Compound & Space group & Method & Result \\
\hline
Cd1 Se2 Zn1 & R3m, No. 160 & PBE & lattice constant a 4.208 Å; lattice constant c 20.79 Å; density 5.247 g/cm³; mean distance to the nearest neighbour 2.533 Å; mean distance from Cd to its 4 nearest neighbours 2.647 Å \\
LiSbO2 & P4mm & rev-vdW-DF2 & lattice constant a 3.794 Å; lattice constant c 4.060 Å; density 4.565 g/cm³; mean distance to the nearest neighbour 1.997 Å; mean spacing of the layers 4.060 Å \\